Computed values

HSEsol run on WPd2 (Immm) finished: lowest optical-branch frequency at the BZ center (negative for an imaginary mode) = 124.1 cm^-1
PET-OMat-S (machine-learned potential) run on ZnNiCoMn (F-43m) finished: lowest optical-branch frequency at the BZ center (negative for an imaginary mode) = 213.4 cm^-1
rVV10 run on ordered GeS0.5Te0.5 (R3m), at p = 6 GPa finished: lowest optical-branch frequency at the BZ center (negative for an imaginary mode) = 53.39 cm^-1
rVV10 run on Ga2Te3 (R-3m), cell parameters taken from In2Te3 finished: lowest optical-branch frequency at the BZ center (negative for an imaginary mode) = -73.44 cm^-1
DFT-HSE06 run on AlBAs2 (P-4m2), +1.5% biaxial strain in the (001) plane, other dimensions held finished: lowest optical-branch frequency at the BZ center (negative for an imaginary mode) = 86.02 cm^-1
DFT-PBEsol run on Zn7CaO8 (P3m1), (10-10) plane strained biaxially by +1.5% finished: lowest optical-branch frequency at the BZ center (negative for an imaginary mode) = 82.67 cm^-1
DFT-PBEsol run on ordered Mg0.75Hg0.25S (P-43m), (110) plane strained biaxially by +1% finished: lowest optical-branch frequency at the BZ center (negative for an imaginary mode) = 54.26 cm^-1, average high-frequency dielectric constant = 5.141, n∞ (orientational average) = 2.267
DFT-PBEsol run on NiMoZrSi3 (Amm2) finished: lowest optical-branch frequency at the BZ center (negative for an imaginary mode) = 145.2 cm^-1
DFT-r2SCAN run on ordered Ta0.5Nb0.5WMo4 (P-1), (100) plane strained biaxially by +2.4% finished: lowest optical-branch frequency at the BZ center (negative for an imaginary mode) = 114.9 cm^-1
revPBE0 run on LaBaS2F (P4/nmm) finished: lowest optical-branch frequency at the BZ center (negative for an imaginary mode) = 18.61 cm^-1
HISS run on In2Rh (Fm-3m) finished: lowest optical-branch frequency at the BZ center (negative for an imaginary mode) = 146.2 cm^-1
MACE-MPA-0+D3(BJ) (machine-learned potential) run on Ca2NaPO (P4/mmm) finished: lowest optical-branch frequency at the BZ center (negative for an imaginary mode) = 76.25 cm^-1